{"compound": "tetragonal Al₃Nb", "space_group": "I4/mmm, no. 139", "system": "Be substituting for Al (Be_Al), lowest-energy inequivalent site, rich limits bounded by the elemental phases or spontaneous vacancy formation, competing compounds not considered", "method": "RPBE on r²SCAN geometries", "remark": "not checked against measurements", "solution energy of Be under Nb-rich conditions, relative to bulk Be [eV]": 0.11, "solution energy of Be under Al-rich conditions, relative to bulk Be [eV]": 0.66}
{"compound": "hexagonal MoP", "space_group": "P6̄m2, no. 187", "system": "W interstitial defect (Wᵢ)", "method": "optB86b-vdW on r²SCAN geometries", "remark": "not checked against measurements; it pushes an atom of Mo off its site", "E_sol(W) vs. bulk W [eV]": 7.90}
{"compound": "bare tetragonal SrTiO3(001), SrO-ended", "system": "ordered monolayer of the carboxylic acid C7H6O2 (R-COOH → RCOO* + H*, R = phenyl, H* on a surface anion), grafting density 4.95 molecules/nm², 3 per simulation cell", "method": "BEEF-vdW on rev-vdW-DF2 geometries", "remark": "this kind of calculation missed its lab check; such changes were mostly too negative", "coating-induced vacuum level shift without band bending [eV]": 1.77}
{"compound": "the reaction Hf(HN(CH3)2)(N(CH3)2)2Cp(NH)* → Hf(N(CH3)2)2Cp(NH)* + HN(CH3)2* on Hf/N-terminated HfN(100)", "method": "rev-vdW-DF2", "remark": "this method puts whole depositions too far uphill", "energy change of the surface reaction, each species adsorbed on its own [eV]": -0.72}
{"compound": "B4 OZn", "system": "complex of Ag substituting for Zn and Al substituting for Zn (Ag_Zn–Al_Zn), most stable configuration of each charge state", "method": "DD-r²SCAN", "remark": "not checked against measurements", "lowest eigenvalue of the elastic dipole tensor in charge state 0 (positive for lattice expansion) [eV]": 3.2, "middle principal value of the elastic dipole tensor Pij at q = 0 (positive = expands the crystal) [eV]": 3.4, "largest principal value of the elastic dipole tensor in charge state 0 (positive for lattice expansion) [eV]": 4.8}
{"compound": "Ag substituting for Al at the Σ5 (310)[001] symmetric tilt grain boundary in θ-CuAl2", "system": "1.1 solute atoms per nm²", "method": "r²SCAN + Landauer transport", "remark": "this method missed its lab check on pure metals' clean boundaries; may include another fault beside the boundary; may not be converged", "ΔRA relative to the clean boundary [fΩ m²]": 0.064, "RA product [fΩ m²]": 0.567, "mean electron reflectance [%]": 34.4, "Landauer–Büttiker conductance per unit area [×10¹⁵ S/m²]": 0.6072}
{"compound": "bare β-Si3N4(0001)", "system": "surface N atom (bonded to 2 Si, and to Ga of the adsorbate; 0.2 Å below the adsorbate-free surface's top heavy atom) beside intact adsorbed GaEt3, coverage 0.67 per nm²", "method": "r²SCAN on r²SCAN+rVV10 geometries", "remark": "the surface is metastable, as it has a lower form; partly dissociated, with a bond stretched by over 18%; at best metastable, as a reacted form is lower", "atoms-in-molecules (AIM) charge on N in the ground state [e]": -2.10, "Bader charge on N in the core-hole state, including the charge of the hole [e]": -1.61}
{"compound": "monoclinic Ga₂O₃", "system": "complex of Li substituting for Ga and S substituting for O (Li_Ga–S_O), charge -1, spin 1/2, on the Ga site with 4 O at a mean 1.84 Å and the O site with 3 Ga at a mean 1.91 Å, about Cs symmetry, nucleus: S with 2 Ga at 2.30 Å and 1 Li at 2.37 Å, part of the defect and with the most spin", "method": "PBEsol on HSE06 geometries", "remark": "this charge is never the stable one", "CQ(³³S) [MHz]": -27.2, "Voronoi spin population of the atom [electrons]": 0.617}
{"compound": "the reaction CH3CNCH3* → CH3CNCH2* + H* on Co/Si-terminated CoSi2(110)", "method": "optB88-vdW//rev-vdW-DF2", "remark": "not checked against measurements", "energy change of the surface reaction, each species adsorbed on its own [eV]": 0.48}
{"compound": "clean Ta-terminated θ-TaN(0001)", "system": "ordered monolayer of the phosphonic acid C6H7O3P (R-PO(OH)2 → RPO3H* + ½ H2, R = phenyl), grafting density 4.48 molecules/nm², 2 per simulation cell", "method": "optB88-vdW on rev-vdW-DF2 geometries", "remark": "not checked against measurements; the uncoated surface has a lower, rebuilt form; a packing with broken molecules is lower, so the layer may not last", "energy change per molecule on reaction of the gas with the uncoated surface (negative if energy is released) [eV]": -3.80}
{"compound": "amorphous indium gallium zinc oxide with an atomic ratio of In:Ga:Zn = 2:1:1", "system": "In atom (bonded to 5 O at 2.07 to 2.25 Å), quenched structure 8, no defects", "method": "r²SCAN with semicore states", "remark": "such values missed their lab check, which had only other elements; a learned potential made the glass", "¹¹⁵In NMR quadrupolar coupling parameter C_Q [MHz]": 141}
{"compound": "reaction of adsorbed Mo(NH)Br₄ to form adsorbed Mo(HBr)NBr₃ at the molybdenum/nitrogen-terminated (001) face of beta-phase Mo₂N", "method": "RPBE//rev-vdW-DF2", "remark": "no saddle was found on the path", "activation energy along the proposed path, from the adsorbed reactant [eV]": 1.50}